Computed values

* PdRh$_{2}$Al$_{3}$ in P$\bar{3}$m1, trigonal: LDA enthalpy of formation -1.00 eV per atom
* Ta$_{2}$WSi$_{6}$ in C222, orthorhombic: optB88-vdW enthalpy of formation -0.21 eV per atom
* Cd2AsCl in I-42d: HSE06 enthalpy of formation -0.55 eV per atom
* Sr$_{2}$NiP in Amm2, orthorhombic: r²SCAN enthalpy of formation -0.66 eV per atom
* LiTaRuSn in F$\bar{4}$3m, cubic: RPA@r²SCAN enthalpy of formation -0.41 eV per atom
* Ba2ZnO3 in Immm: LDA enthalpy of formation -2.39 eV per atom
* ZnY$_{2}$ in P4/mmm, tetragonal: r²SCAN enthalpy of formation -0.25 eV per atom
* Sn$_{2}$S$_{3}$Te in Pmn2$_{1}$, orthorhombic: rev-vdW-DF2 enthalpy of formation -0.34 eV per atom
* ScZrRh$_{2}$ in Fm$\bar{3}$m, cubic: TM (remark: doubtful: it includes the strain energy of another functional's geometry) enthalpy of formation -0.85 eV per atom
* BeLiVO4 in I-4: RPA@r²SCAN enthalpy of formation -2.55 eV per atom
* Cd$_{3}$ZnS$_{2}$Se$_{2}$ in P3m1, trigonal: PBEsol+D3 enthalpy of formation -0.62 eV per atom
* Zr$_{2}$SnN in R$\bar{3}$m, rhombohedral: mBEEF enthalpy of formation -1.15 eV per atom